First-principles data

clean Rh(111), surface Rh atom (bonded to 9 Rh, and to Cl and Mo of the adsorbate; 0.1 Å above the adsorbate-free surface's top heavy atom) beside reacted MoOCl4 (split into Cl2MoO (on Rh) and 2 × Cl (on Rh)), surface coverage 1.01 nm⁻² / RPBE ΔSCF on r2SCAN+rVV10 geometries (remark: its lab check passed, but had no case like this; other products may be lower) / core-level Rh 3d5/2 binding energy (from the Fermi level, calibrated to one measured line) 307.09 eV / core-level Rh 3d5/2 binding-energy shift (relative to the substrate's own line) -0.13 eV